Calculated properties

crystal, space group, theory, result
Ba3Bi2WO9, P-3c1, r2SCAN, effective mass of conduction electrons within the a–b plane 1.6 m_0; electron effective mass along the c axis 2.6 m_0
C7H9NO6S, P-1, r2SCAN+rVV10, electron effective mass along an axis tilted 5 degrees from [1−10] 1.9 m_0; electron effective mass along an axis tilted 17 degrees from [110] 3.2 m_0
CsCuZnSe2, Cmme, r2SCAN+rVV10, electron effective mass along the c axis 0.44 m_0; b-axis electron effective mass 0.44 m_0; electron effective mass along a 0.47 m_0
BaBi2F12, P-1, r2SCAN+rVV10, electron effective mass along an axis tilted 2 degrees from [111] 0.93 m_0; electron effective mass in a direction tilted 25 degrees from the a axis 1.0 m_0; electron effective mass me* (16° off the b-axis) 1.1 m_0